Computed values

1. 4H-SiC, substitutional Au impurity at the Si site, 4H polytype, charge -2, spin 1/2, on the hexagonal site of Si, about Cs symmetry, nucleus: C with 4 Si at 1.87 to 1.90 Å, 4.76 Å from the atom with the most spin, mean of 2 alike: DFT-HSE06 principal ¹³C hyperfine coupling constant of smallest magnitude 8.54 MHz, intermediate-magnitude principal value of the ¹³C hyperfine tensor 8.62 MHz, largest-magnitude principal value of the ¹³C hyperfine tensor 23.9 MHz, core contribution to A_iso(¹³C) -5.61 MHz
2. diamond (C), Al–vacancy pair, charge -1, spin 1, about D3d symmetry, nucleus: C with 4 C at 1.51 to 1.55 Å, 1.51 Å from the atom with the most spin, mean of 12 alike: DFT-HSE06 principal ¹³C hyperfine coupling constant of smallest magnitude -1.59 MHz, intermediate-magnitude principal value of the ¹³C hyperfine tensor -3.70 MHz, largest-magnitude principal value of the ¹³C hyperfine tensor -4.55 MHz, core contribution to A_iso(¹³C) -0.43 MHz